Calculations on an interface-adjacent H interstitial in the SiO2/GaN(1-100) heterostructure (5.7 Å into the GaN from interface 1, bonded to 1 Ga + 1 N at charge +1, bonded to 3 Ga at charge -1) with HISS (remark: one site in one model; shallow levels aren't counted) yield a q(E_F = E_VBM), GaN of 1 e and a charge state with the lowest formation energy for E_F at the CBM of GaN of -1 e.
With scalar-relativistic ωB97M-V, we obtain for an isolated pair of neutral Sc and Hf atoms (lowest electronic state found, spin-unrestricted) (remark: unlike r2SCAN's) a 2M_S at R = 0.8 Å of 1.
Calculations on an interstitial nitrogen atom (N_{i}) in baddeleyite-type hafnium dioxide (net spin 0 μB at charge +3 and 1 μB at charge +2) with HISS (remark: such values missed their lab check) yield a lattice relaxation energy in charge state +3, starting from the relaxed structure of charge state +2 of 1.45 eV, a Huang–Rhys factor S for relaxation in charge state +3 from the geometry of charge state +2 of 34, an effective harmonic phonon energy of the q = +3 potential energy curve in the +3/+2 configuration coordinate diagram of 38 meV, a lattice relaxation energy in charge state +2, starting from the relaxed structure of charge state +3 of 1.54 eV, a Huang–Rhys factor S for relaxation in charge state +2 from the geometry of charge state +3 of 37 and an effective harmonic phonon energy of the q = +2 potential energy curve in the +3/+2 configuration coordinate diagram of 37 meV.
With rev-vdW-DF2, we obtain for the conversion of adsorbed CH3C(C)C(C)CH and adsorbed oxygen into adsorbed CH2C(C)C(C)CH and adsorbed OH on Ru(10-11) (remark: the barrier may be too low, as DFT didn't follow the whole path) a transition-state C–H bond length for the bond being broken of 1.51 Å, a H-O separation at the saddle point for the nascent bond of 1.13 Å, a modulus of the imaginary harmonic frequency of the transition structure on a rigid slab of 774 1/cm, a net charge on the adsorbate at the saddle point (Bader partitioning) of -2.01 e and a ZPE correction to E_a,fwd of -0.14 eV.
With PBE0-D3(BJ), we obtain for the gas-phase reaction IrBr3 → IrBr2 + Br (remark: a ground state's spin is unsure) a reactant Ir-Br distance to the leaving group of 2.311 Å, a total Wiberg-Mayer bond index to the leaving ligand of 0.98, a k_rel (relaxed force constant) of the bond undergoing dissociation of 269 N/m, a Σq_Bader over the atoms of the leaving ligand, reactant state of -0.17 e and a bond snapping energy (electronic, unrelaxed fragments) of 240 kJ/mol.
With detailed balance with unit sticking on optB88-vdW//rev-vdW-DF2, we obtain for the AlH3(N(CH3)3) surface species on Ni(111) (remark: the same calculation in rev-vdW-DF2 missed its lab check on binding energies) a log₁₀ of the desorption rate coefficient in s⁻¹ at 200 °C of -12.1, a log₁₀ of the desorption rate coefficient in s⁻¹ at 300 °C of -7.1 and a log₁₀ of the desorption rate coefficient in s⁻¹ at 400 °C of -3.5.
With ωB97M-V/SMD//B3LYP-D4, we obtain for the aqueous reaction H2O + Si(OH)2(CH2SiH3)2 → SiH3(CH3) + Si(OH)3(CH2SiH3) (undissociated molecules at 1 mol/L in pure water, no explicit solvent) (remark: checked against only a few measurements) a ΔG at 25 °C of -98.0 kJ/mol and an electronic energy change of the reaction of -82.6 kJ/mol.
With ωB97M-V//PBE0-D3(BJ), we obtain for the gas-phase reaction NiCl2(cod) → NiCl2 + cod (cod: 1,5-cyclooctadiene) (remark: not checked against measurements; unsure, as CCSD(T) disagrees; a ground state's spin is unsure) a bond-breaking enthalpy at 298 K of 121.3 kJ/mol, a Gibbs free energy of reaction at 298 K and 1 bar of 70 kJ/mol, a Gibbs free energy of reaction at 500 K and 1 bar of 36 kJ/mol and a Gibbs free energy of reaction at 700 K and 1 bar of 3 kJ/mol.